## YTaB$_4$ (space group No. 191)
r2SCAN results
volume-normalized absorption cross section of a small nanosphere in water (400–700 nm): 14 μm²/μm³
volume-normalized absorption cross section of a small nanosphere in water (700–1350 nm): 5.0 μm²/μm³

## ScMg$_2$Pd$_2$Ga (space group No. 26)
r2SCAN results
reflectivity at 450 nm: 55 %
reflectivity at 550 nm: 62 %
reflectivity at 633 nm: 64 %
reflectivity at 650 nm: 64 %

## C$_{18}$H$_{20}$Cu$_2$I$_2$N$_2$O$_4$S$_2$ (space group No. 2)
r2SCAN+rVV10 results
CBM effective mass: 7.10 m_e

## Y$_2$PoS$_2$ (space group No. 164)
r2SCAN+rVV10 results
volume per atom: 27.1 Å³ per atom

## Mg$_6$IrAu$_5$ (space group No. 65)
r2SCAN results
nearest-neighbour Mg–Ir distance: 2.74 angstrom
nearest-neighbour Mg–Au distance: 2.77 angstrom

## Mg$_4$NiRh$_5$ (space group No. 123)
r2SCAN results
volume-normalized absorption cross section of a small nanosphere in water (400–700 nm): 19 μm²/μm³
volume-normalized absorption cross section of a small nanosphere in water (700–1350 nm): 5.0 μm²/μm³

## Li$_4$FeNbPo$_2$O$_{12}$ (space group No. 1), 57Fe Mössbauer parameters
r2SCAN results
Fe Mössbauer isomer shift with respect to α-iron: 0.38 mm/s
quadrupolar splitting for Fe: 0.40 mm/s
main component V$_{zz}$ of the EFG tensor at Fe: 2.36 ×10²¹ V/m²
Fe-site field-gradient asymmetry parameter: 0.38
spin moment projected onto the Fe atomic sphere: 3.65 μ_B

## La2O2(CO3) (space group Ama2)
r2SCAN results
VB1–VB2 splitting: 0.00 eV

## Tl$_2$TaCl$_4$F$_2$ (space group No. 12)
r2SCAN+rVV10 results
volume per atom: 24.0 Å³ per atom

## Th$_2$PuSe$_3$ (space group No. 164)
r2SCAN+rVV10 results
average Th Bader charge: 1.71 e
average Pu Bader charge: 1.34 e
average Se Bader charge: -1.59 e

## Au$_5$Ga$_2$Sn$_2$ (space group No. 12)
r2SCAN results
volume per atom: 21.6 Å³ per atom

## Fe$_2$Pd$_3$Pt$_3$ (space group No. 47)
r2SCAN results
bulk elastic modulus: 217 GPa

## Ti$_3$O$_5$ (space group No. 12)
r2SCAN+U results
average volume of titanium atoms by Bader partitioning: 7.7 Å3
average volume of oxygen atoms by Bader partitioning: 13.4 Å3

## Hf$_5$Rh$_4$Zn (space group No. 123)
r2SCAN results
formation energy: -0.75 eV per atom

## Ba$_2$Ag$_3$AlGe$_4$ (space group No. 115)
r2SCAN results
reflection dip wavelength λ$_{dip}$: 640 nm
reflectivity at the dip: 42 %

## La$_6$Ga$_{11}$NbO$_{28}$ (space group No. 5)
r2SCAN shifted to the HSE06 gap results
RI (long-wavelength limit): 1.92
ε$_∞$: 3.68
index of refraction n for 589 nm light: 1.95
long-wavelength Δn: 0.027
double refraction for 589 nm light: 0.029
Abbe value: 40

## ordered K$_{0.5}$Li$_{0.5}$PuTe$_2$ (space group No. 63)
r2SCAN+rVV10 results
nearest-neighbour Li–Te distance: 2.71 angstrom
nearest-neighbour Pu–Te distance: 3.13 angstrom
nearest-neighbour K–Te distance: 3.48 angstrom

## BeAs$_2$ (space group No. 15)
r2SCAN+SOC results
spin splitting ΔE$_{VB}$: 0.00 meV
spin-splitting parameter α of the valence band: 0.00 eV Å
spin splitting Δ$_{CB}$: 0.00 meV
conduction-band spin-splitting coefficient α: 0.00 eV Å

## LaRh$_2$GaSi (space group No. 129)
r2SCAN results
reflection dip wavelength λ$_{dip}$: 530 nm
reflectivity at the dip: 47 %

## Ba4InIrO8 (space group Cmmm)
r2SCAN results
CBM effective mass: 13.00 m_e

## Ti$_2$Fe$_3$Al (space group No. 194)
r2SCAN results
ħω_p: 2.90 eV
rms Fermi velocity ⟨v_F²⟩^(1/2): 3.17 ×10⁵ m/s
λ × ρ$_0$: 19.8 ×10⁻¹⁶ Ω m²
smallest principal plasma frequency: 2.52 eV
ħω_p (max): 3.53 eV
resistivity–mean free path product along the best axis: 13.3 ×10⁻¹⁶ Ω m²

## Y$_6$MnGe$_2$S$_{14}$ (space group No. 143)
r2SCAN results
bulk elastic modulus: 64 GPa

## Hg2SeS (space group P3m1)
r2SCAN+rVV10 results
imaginary part of the interband dielectric function at 3 eV: 5.7
imaginary part of the interband dielectric function at 5 eV: 4.7

## CrNi$_7$ (space group No. 123)
r2SCAN results
imaginary part of the interband dielectric function at 3 eV: 12
imaginary part of the interband dielectric function at 5 eV: 4.6